We ran r²SCAN on Br1 Cl11 Cs4 Sn4 [No. 6] (remark: doubtful: the cell and its end members may not have kept one structure) and found that its mixing energy relative to CsSnBr3 and CsSnCl3 in the Pnma structure is -0.757 meV/atom. We ran rev-vdW-DF2 on Br5 Cl1 Cs2 Sn2 [No. 26] (remark: doubtful: the cell and its end members may not have kept one structure) and found that its mixing energy relative to CsSnBr3 and CsSnCl3 in the Pnma structure is 4.006 meV/atom.